| Formula | Symmetry | Case | Theory | Result |
|---|---|---|---|---|
| lanthanum tin oxide (LaSnO) | P4/nmm, No. 129 | (100) face, thickness t = 10.1 Å | r2SCAN meta-GGA | specific surface energy 0.74 J/m2 |
| Sr-Ag-Zn compound SrAg₄Zn | P-6m2, No. 187 | Cu_Ag (8-fold site), 1 in every 24 substituted | r2SCAN meta-GGA | substitutional energy 0.26 eV |